Computed values

aqueous [Ti(OH)4(H2O)]⁻, trigonal bipyramidal, doublet | B3LYP-D4/C-PCM with no outer waters | highest harmonic vibrational frequency 3832 cm^-1
Cu_Ga with added H near the a-Al2O3/a-InGaZnO4 interface, depth in a-InGaZnO4 = 1.9 Å, relative to interface 1 | r2SCAN (remark: one site in one model; one charge is only metastable; the glass itself may hold the carrier; the same calculation in HSE06 missed its lab check) | 0/-1 trap level above the valence band edge of amorphous InGaZnO4 1.96 eV
amorphous mixed oxide of indium, gallium and zinc in the atomic proportions 1:1:4, Zn atom (bonded to 4 O at 1.92 to 2.07 Å), pristine structure from quench run 4 | HSE06 on r2SCAN geometries (remark: such values missed their lab check; a learned potential made the glass; the sign means little, as η is near 1) | nuclear quadrupole coupling constant C_Q of ⁶⁷Zn -20.9 MHz
amorphous Si3N4 with 4.3 NH2 and 4.3 NH per nm², H2O adsorbed on a full inhibitor layer of benzotriazole (bound by benzotriazole + NH2* → C6H4N3* + NH3; 3.4 per nm²), 1.16 nm² cell, gas at 10 Pa | transition-state theory on r2SCAN+rVV10 (remark: this method missed its lab check on layers' densities and losses; one patch of a glass that a learned potential made; the slab has a lower form) | log10 of the equilibrium site occupancy (fraction of sites) by the intact molecule at 250 °C, neglecting reactions -5.8
amorphous mixed oxide of indium, gallium and zinc in the atomic proportions 4:2:3, O atom (bonded to 2 In and 1 Ga; 2.90 Å from the defect) at an O vacancy holding two H (charge 0; as two H on metals; the missing O was bonded to 3 In; nearest metals In at 1.9 Å, In at 2.2 Å, In at 2.3 Å, Zn at 2.9 Å and Zn at 3.2 Å) | r2SCAN (remark: such values missed their lab check; a learned potential made the glass) | ¹⁷O NMR quadrupolar coupling parameter C_Q 3.48 MHz | asymmetry ηQ of the quadrupole coupling tensor 0.52
α-cristobalite SiO2(101) surface with 4.9 single silanol groups per nm², O atom (in BClHO; bonded to H and B; accepting an H bond from O, donating an H bond to O) of the adsorbed product of the step O-BCl2* + H2O → O-BCl(OH)* + HCl (earlier: BCl3 binds at O-H and loses Cl as HCl), coverage = 0.61/nm2 | r2SCAN ΔSCF on r2SCAN+rVV10 geometries (remark: not checked against measurements; the product may have lower forms) | EB(O 1s) − EB(O 1s of O bonded to 2 H in gas-phase H2O) -1.13 eV | O 1s XPS shift due to initial-state effects, relative to O with 2 bonded H neighbors in H2O vapor 0.91 eV | final-state term of ΔBE(O 1s) vs. gas-phase H2O (reference O bonded to 2 H) -2.04 eV
tetragonal SnAuCu [I4/mmm] | RPBE + Boltzmann transport (remark: the same calculation in r2SCAN missed its lab check) | EMFP at 295 K, ∥ a (ρλ product / phonon-limited resistivity) 8.08 nm | phonon-limited electron mean free path at 295 K along the c axis, calculated as ρλ divided by the phonon-limited resistivity 8.20 nm | current-weighted average electronic mean free path in the a direction at 295 K 8.66 nm | current-weighted average electronic mean free path in the c direction at 295 K 8.56 nm
pyridine adsorbed on hydroxylated hexagonal La2O3(0001), with 10.0 OH per nm², non-dissociative adsorption, θ = 0.83 nm⁻² | r2SCAN+rVV10 (remark: one of several forms of this termination; the surface is metastable, as it has a lower form) | d_min(N_ads-La_surf) 2.94 Å
polar orthorhombic HfO2 (S.G. 29, Pca21), 1.56% O site vacancies, uncompensated, σ = 0, Hf32O63 simulation cell, monodomain, direction 1 = longest axis, direction 3 = +P defined from the fluorite structure | r2SCAN+rVV10 (remark: not checked against measurements) | piezoelectric coefficient d33 -2.6 pm/V | piezoelectric coefficient d31 -2.2 pm/V | piezoelectric coefficient d32 -1.8 pm/V | piezoelectric coefficient d15 -2.2 pm/V | piezoelectric coefficient d24 6.4 pm/V | d33,f (clamped film, along c) -3.88 pm/V
amorphous MoO3 with 4.1 OH/nm² (model of the native oxide on Mo), reaction hexyne → C6H10* (in which its C bonds to the surface's O; hexyne = 3-hexyne), cell footprint 1.46 nm² | r2SCAN+rVV10 (remark: one patch of a glass that a learned potential made) | C-O distance at the transition state (a bond that the reaction forms, shorter of two) 1.79 Å | C-O distance at the transition state (a bond that the reaction forms, longer of two) 2.25 Å | lower bound on the imaginary frequency of the transition state 394 cm^-1
CH3NH* dissociation to CH3N* + H* on the CoSi(100) surface exposing both Co and Si | r2SCAN+rVV10//rev-vdW-DF2 (remark: the same calculation in rev-vdW-DF2 missed its lab check; the slab's lower magnetic state isn't used) | activation energy (Ea) relative to the adsorbed reactant state 1.53 eV
Zn(C2H5)(dmap) adsorbed on Ni(111), dmap: 1-dimethylamino-2-propoxide | rev-vdW-DF2 (remark: this method missed its lab check on binding energies) | Gibbs adsorption energy within the harmonic approximation at 200 °C and 10 Pa -0.82 eV | Gibbs adsorption energy within the harmonic approximation at 300 °C and 10 Pa -0.52 eV | Gibbs adsorption energy within the harmonic approximation at 400 °C and 10 Pa -0.22 eV
the gas-phase dissociative ionization e⁻ + AlHF → AlF⁺ + H + 2 e⁻ | B2GP-PLYP-D3(BJ)//ωB97X-D3(BJ) (remark: not checked against measurements) | 0 K thermochemical threshold energy 10.94 eV
tetragonal WSi2 [I4/mmm], C11b, [110](001) shear, all other σij = 0 | r2SCAN | τ_true at shear strain γ = 21% 36.8 GPa | τ_true at shear strain γ = 24.5% 38.8 GPa | τ_true at shear strain γ = 28% 39.5 GPa | τ_true at shear strain γ = 29.8% 38.9 GPa
a free-standing (001) film of 6 cation layers cut from polar orthorhombic (Pca21) Hf0.5Zr0.5O2, polar axis c, Hf and Zr in alternate planes, with 2 HF taken up on each face per 26 Å² cell, faces named by its polarization as cut | r2SCAN+rVV10 (remark: not checked against measurements) | parent-crystal ΔE vs. bulk monoclinic (P21/c) 39.3 meV per cation
fourth transition state in the aqueous cleavage of the Si-O bond of SiF3-OSi(OH)3 (a cluster model of SiO2) by HF with HCl, 3 further explicit waters, etchant at 1 mol/L, its parts already together, associative path; at this point: Si-O breaks | ωB97M-V/SMD//B3LYP-D4 | Si(central)–O(leaving) Wiberg index 0.03 | net atomic charge of the silicon centre from intrinsic atomic orbitals 2.08 e | partial charge on the leaving oxygen from intrinsic atomic orbital analysis -0.91 e